First-principles data

## reaction SiI* + H* → HI* + Si* on Si-terminated TiSi(210) (axes b < c < a)
rev-vdW-DF2 results
remark: this method missed its lab check; the saddle is only one stage's, and another may be higher; DFT didn't follow the whole path
activation barrier from the separately adsorbed reactants: 1.74 eV

## underdense amorphous InGaZnO4 of density 5.24 g/cm³, O atom (neighbours Zn at 1.87 Å (which has 3 O), Zn at 1.98 Å (4 O), Zn at 2.08 Å (4 O), In at 2.20 Å (3 O); 2.55 Å from the defect) at an O vacancy (charge 0; the missing O was bonded to 3 In and 1 Zn; nearest metals In at 1.5 Å, In at 2.0 Å, Zn at 2.8 Å, In at 2.8 Å and In at 3.3 Å)
r2SCAN ΔSCF results
remark: not checked against measurements; a learned potential made the glass
core-level O 1s binding-energy shift (relative to its element's mean in the defect-free film): 0.05 eV

## aqueous reaction with reactants H2O and GeH(OH)2(SiH3) and products GeH(OH)3 and SiH4, undissociated solutes at 1 mol L⁻¹ in pure water, no explicit solvent molecules
DLPNO-CCSD(T)/CBS//B3LYP-D4 plus ωB97M-V/SMD solvation results
remark: checked against only a few measurements
Gibbs energy of reaction at 25 °C: -36.7 kJ/mol

## amorphous oxide with a metal composition of In:Ga:Zn = 1:2:1, In atom (neighbours O at 2.07, 2.12, 2.21, 2.23, 2.24 and 2.40 Å; nearest metal Ga at 3.03 Å; 2.66 Å from the defect) at interstitial H (charge +1; as a hydroxyl; nearest metals In at 2.7 Å, Ga at 2.9 Å, In at 2.9 Å, Ga at 3.2 Å and Ga at 3.3 Å)
LAK on r2SCAN geometries results
remark: such values missed their lab check, which had only other elements; a learned potential made the glass; includes a lasting rearrangement of the glass; the sign means little, as η is near 1
quadrupole coupling C_Q of ¹¹⁵In: 172 MHz
field-gradient asymmetry η: 0.88

## (2×1) O/Mo(110) surface (1/2 ML O in 3-fold hollows) with an additional 14.3 adsorbed Cl per nm², reaction 1/2 Cl2(g) → Cl(surface), surface area of 1.12 nm² per cell
r2SCAN+rVV10 results
remark: this method missed its lab check; a rebuilt layer, which a real surface needn't reach
mean reaction energy (from zero up to this coverage): -1.61 eV
mean reaction energy (from 10.7 per nm² up to this coverage): -1.20 eV

## the gas-phase dissociative ionization e⁻ + InMe(Me-amd) → InMe + Me-amd⁺ (rearranged) + 2 e⁻, Me-amd: N,N'-dimethylacetamidinato
r2SCAN-D4//ωB97X-D3(BJ) results
remark: not checked against measurements
thermochemical threshold energy at 0 K: 10.23 eV

## α-cristobalite SiO2 (101) with silanol number α_OH = 4.9 nm⁻² (single silanols), Hf atom (in Cl3H2HfO2Y; bonded to O and 3 Cl) of the adsorbed product of the step Y-O-H* + HfCl4 → Y-O-HfCl3* + HCl (earlier: YCp3 binds at O-H and loses Cp as CpH, then H2O replaces the grafted group's Cp with OH, releasing CpH (twice)), surface coverage 0.61 nm⁻²
HSE06 ΔSCF on r2SCAN+rVV10 geometries results
remark: its lab check passed, but had no case like this; one OH had gained or lost an atom beforehand, which the equation doesn't show; its calibration, in a metal, may not carry over; the product may have lower forms; less sure for a transition metal in a compound
core-level Hf 4f7/2 binding energy (from the vacuum level of the adsorbate-free surface, calibrated to one measured line): 22.87 eV

## polar orthorhombic (Pca2_1) Hf0.5Zr0.5O2, W on 12.5% of cation sites, compensating cation vacancies on 6.25% of cation sites, 0 GPa, Zr14Hf12W4O64 quasirandom supercell, single configuration
r2SCAN+rVV10 results
remark: the polar phase is strongly distorted
volume per cation site: 34.34 Å³
mean polar displacement of the anions from their fluorite sites: 0.177 Å